Crystal, Symmetry, Method, Result
monoclinic KUSiO₅, #15, r2SCAN+U shifted to the HSE06 gap, refractive index at 589 nm (at 14° from a) 1.80; refractive index at 589 nm (along b) 1.84; refractive index at 589 nm (at 11° from c) 1.90
rhombohedral Cs₃Dy₃PaS₈, #166, r2SCAN+rVV10 shifted to the HSE06 gap, refractive index at 589 nm (across c) 2.27; refractive index at 589 nm (along c) 2.07
(H3O)(H2)Cl·2H2O, Cc, r2SCAN+rVV10 shifted to the HSE06 gap, refractive index at 589 nm (at 3° from c) 1.45; refractive index at 589 nm (along b) 1.48; refractive index at 589 nm (nearly perpendicular to the bc plane) 1.49
monoclinic K₂Sm₂PaSe₆, #12, r2SCAN+rVV10 shifted to the HSE06 gap, refractive index at 589 nm (perpendicular to the ab plane) 2.17; refractive index at 589 nm (along a) 2.57; refractive index at 589 nm (along b) 2.57
monoclinic Na₃CeY₂S₆, #12, r2SCAN shifted to the HSE06 gap, refractive index at 589 nm (perpendicular to the ab plane) 2.03; refractive index at 589 nm (along a) 2.14; refractive index at 589 nm (along b) 2.14
monoclinic CsTiPo₂, #15, r2SCAN+rVV10 shifted to the HSE06 gap, refractive index at 589 nm (at 7° from b) 2.60; refractive index at 589 nm (nearly perpendicular to the bc plane) 2.67; refractive index at 589 nm (along c) 3.43
triclinic C₆H₁₀Br₂HgN₂S₄, #2, r2SCAN+rVV10 shifted to the HSE06 gap, refractive index at 589 nm (at 28° from a) 1.82; refractive index at 589 nm (at 43° from b) 2.07; refractive index at 589 nm (at 47° from b) 2.13
rhombohedral BiAuO₂, #166, r2SCAN shifted to the HSE06 gap, refractive index at 589 nm (across c) 2.63; refractive index at 589 nm (along c) 2.41
triclinic H₉Si₃N, #2, r2SCAN+rVV10 shifted to the HSE06 gap, refractive index at 589 nm (nearly perpendicular to the ab plane) 1.65; refractive index at 589 nm (at 5° from b) 1.67; refractive index at 589 nm (nearly perpendicular to the bc plane) 1.68
C6H2Ag2N2O4, P43, r2SCAN+rVV10 shifted to the HSE06 gap, refractive index at 589 nm (across c) 2.17; refractive index at 589 nm (along c) 1.88
tetragonal Ba₂BiCoO₆, #139, r2SCAN+U shifted to the HSE06 gap, refractive index at 589 nm (across c) 3.04; refractive index at 589 nm (along c) 3.07
monoclinic C₁₀H₉N, #14, r2SCAN+rVV10 shifted to the HSE06 gap, refractive index at 589 nm (along b) 1.64; refractive index at 589 nm (at 19° from a) 1.92; refractive index at 589 nm (at 23° from c) 2.24
Hf2N2S, P63/mmc, r2SCAN shifted to the HSE06 gap, refractive index at 589 nm (across c) 2.86; refractive index at 589 nm (along c) 2.87
Cs4Tc6S13, C2/c, r2SCAN+rVV10 shifted to the HSE06 gap, refractive index at 589 nm (along b) 3.37; refractive index at 589 nm (at 49° from c) 3.49; refractive index at 589 nm (at 39° from a) 3.78
KFeMo2O8, P-3m1, r2SCAN+U shifted to the HSE06 gap, refractive index at 589 nm (across c) 1.98; refractive index at 589 nm (along c) 2.00
PdGaF5, Immm, r2SCAN shifted to the HSE06 gap, refractive index at 589 nm (along a) 1.67; refractive index at 589 nm (along b) 1.53; refractive index at 589 nm (along c) 1.58
monoclinic NaTlTiO₃, #15, r2SCAN shifted to the HSE06 gap, refractive index at 589 nm (along a) 2.18; refractive index at 589 nm (along b) 2.26; refractive index at 589 nm (perpendicular to the ab plane) 2.30
monoclinic C₁₁H₁₄O₄, #4, r2SCAN+rVV10 shifted to the HSE06 gap, refractive index at 589 nm (at 48° from c) 1.69; refractive index at 589 nm (along b) 1.69; refractive index at 589 nm (at 39° from a) 1.78
Ba3O2S, P-3m1, r2SCAN shifted to the HSE06 gap, refractive index at 589 nm (across c) 2.10; refractive index at 589 nm (along c) 2.13
C7H16N2O, P21212, r2SCAN+rVV10 shifted to the HSE06 gap, refractive index at 589 nm (along a) 1.57; refractive index at 589 nm (along b) 1.57; refractive index at 589 nm (along c) 1.61
tetragonal MgTiNi₂Sb₂, #122, r2SCAN shifted to the HSE06 gap, refractive index at 589 nm (across c) 4.69; refractive index at 589 nm (along c) 4.00
tetragonal CuZn₂GaS₄, #121, r2SCAN shifted to the HSE06 gap, refractive index at 589 nm (across c) 2.55; refractive index at 589 nm (along c) 2.52
triclinic V₆O₇F₅, #1, r2SCAN+U shifted to the HSE06 gap, refractive index at 589 nm (at 34° from c) 2.58; refractive index at 589 nm (at 31° from a) 2.74; refractive index at 589 nm (at 51° from b) 3.12
rhombohedral Mg₃Sb₂, #167, r2SCAN shifted to the HSE06 gap+SOC, refractive index at 589 nm (across c) 4.06; refractive index at 589 nm (along c) 4.15